First-principles data

When monoclinic Ge2Si (C2/m, No. 12) (+0.5% biaxial strain in the (001) plane) is calculated with PET-MAD-S 1.6 (machine-learned potential), the E_strain is 0.439 meV per atom and the ⟨σ∥⟩ (tension positive) is 0.659 GPa.
We ran Tersoff (force field) on monoclinic Ge5Si9 (C2, No. 5) (-0.8% biaxial strain in the (001) plane) and found that its E_strain is 1.486 meV per atom and its ⟨σ∥⟩ (tension positive) is -1.431 GPa.
We ran PBE on rhombohedral Sc6InN7 (R-3m, No. 166) (+0.75% uniaxial strain along [11-20]) and found that its E_strain is 0.666 meV per atom and its σ (uniaxial, tension positive) is 2.594 GPa.
When CrTiCN (Cm) (+1.2% biaxial strain in the (001) plane) is calculated with MACE-MPA-0 (machine-learned potential), the E_strain is 3.017 meV per atom and the ⟨σ∥⟩ (tension positive) is 4.578 GPa.
When PbSb2O6-type strontium metaantimonate (P-31m, No. 162) (-3.6% biaxial strain in the (0001) plane, other dimensions held) is calculated with PBE, the E_strain is 41.89 meV per atom and the ⟨σ∥⟩ (tension positive) is -12.98 GPa.
When anti-Ruddlesden-Popper Sr4P2O (I4/mmm, No. 139) (+1.5% biaxial strain in the (001) plane) is calculated with PET-OMAD-S (machine-learned potential), the E_strain is 4.256 meV per atom and the ⟨σ∥⟩ (tension positive) is 1.727 GPa.
We ran revPBE on ZrO2 (P42/nmc) (+1% uniaxial strain along [100]) and found that its E_strain is 0.725 meV per atom and its σ (uniaxial, tension positive) is 1.972 GPa.
We ran PET-OMat-S (machine-learned potential) on tetragonal lanthanum copper oxysulfide (P4/nmm, No. 129) (+1.5% biaxial strain in the (110) plane) and found that its E_strain is 2.998 meV per atom and its ⟨σ∥⟩ (tension positive) is 1.873 GPa.
When orthorhombic TiCuAl4 (Amm2, No. 38) (-0.5% biaxial strain in the (001) plane) is calculated with EAM (force field), the E_strain is 0.250 meV per atom and the ⟨σ∥⟩ (tension positive) is -0.505 GPa.
When cubic Be5Pd (F-43m, No. 216) (+1% biaxial strain in the (110) plane, other dimensions held) is calculated with PET-OMat-S (machine-learned potential), the E_strain is 2.035 meV per atom and the ⟨σ∥⟩ (tension positive) is 3.573 GPa.
When hexagonal zinc monoselenide (-1% biaxial strain in the (0001) plane) is calculated with PET-MAD-S 1.6 (machine-learned potential), the E_strain is 1.785 meV per atom and the ⟨σ∥⟩ (tension positive) is -1.278 GPa.
We ran SevenNet-l3i5+D3(BJ) (machine-learned potential) on orthorhombic Ga2SiO5 (Pnnm, No. 58) (+0.5% biaxial strain in the (010) plane) and found that its E_strain is 0.440 meV per atom and its ⟨σ∥⟩ (tension positive) is 1.180 GPa.
We ran PET-OMAD-S (machine-learned potential) on tetragonal hafnium dioxide (P4_2/nmc, No. 137) (+2% uniaxial strain along [001]) and found that its E_strain is 3.637 meV per atom and its σ (uniaxial, tension positive) is 5.147 GPa.
We ran r2SCAN on trigonal NbWTa2S3Te3Se2 (P3m1, No. 156) (-1% biaxial strain in the (0001) plane) (remark: doubtful: it includes the strain energy of another functional's geometry) and found that its E_strain is -0.583 meV per atom.
When hexagonal zirconium monosilicide (P6_3/mmc, No. 194) (-0.8% biaxial strain in the (0001) plane) is calculated with PET-OMat-S (machine-learned potential), the E_strain is 1.229 meV per atom and the ⟨σ∥⟩ (tension positive) is -1.165 GPa.
When rhombohedral InGaAsSb (R3m, No. 160) (-0.75% uniaxial strain along [11-20]) is calculated with LDA, the E_strain is 0.412 meV per atom and the σ (uniaxial, tension positive) is -0.634 GPa.